Simulation summary

* germanium (Ge), P_Ge-Si_Ge associate, at the measured lattice, charge +1, C3v symmetry, local vibrational mode: the 3rd highest of 3, 2-fold degenerate: r2SCAN share of the mode's kinetic energy (on the defect's P) 0.69, share of the mode's kinetic energy (on the defect's Si) 0.06, share of the mode's kinetic energy (on a Ge 2.43 Å from the defect's P, the highest in share of 3 such) 0.06, share of the mode's kinetic energy (on a Ge 2.43 Å from the defect's P, the 2nd highest in share of 3 such) 0.06, share of the mode's kinetic energy (on a Ge 2.43 Å from the defect's P, the 3rd highest in share of 3 such) 0.06
* 3C-SiC (space group F-43m), N on C's site next to interstitial H, 3C polytype, charge 0, C2v symmetry, local vibrational mode: the highest of 4: r2SCAN share of the mode's kinetic energy (on the defect's H) 0.96, angle of the motion from a ⟨110⟩ direction (for the defect's H) 0 degrees
* gallium(III) nitride (GaN), Sn_Ga-Fᵢ associate, charge +1, C1 symmetry, local vibrational mode: the 3rd highest of 3, mainly a stretch of Ga-F, in a phonon gap: r2SCAN share of the mode's kinetic energy (on the defect's F) 0.45, share of the mode's kinetic energy (on an N 2.17 Å from the defect's F) 0.34, share of the mode's kinetic energy (on a Ga 1.90 Å from the defect's F) 0.06, angle of the motion from the c axis (for the defect's F) 73 degrees
* hexagonal germanium oxide, Va_O-Hᵢ associate, charge +1, C1 symmetry, local vibrational mode: the 3rd highest of 4, a bend or wag of H across its bond to O, in a phonon gap: r2SCAN share of the mode's kinetic energy (on the defect's H) 0.78, share of the mode's kinetic energy (on a nearby O) 0.11, share of the mode's kinetic energy (on an O 1.00 Å from the defect's H) 0.05, angle of the motion from the c axis (for the defect's H) 39 degrees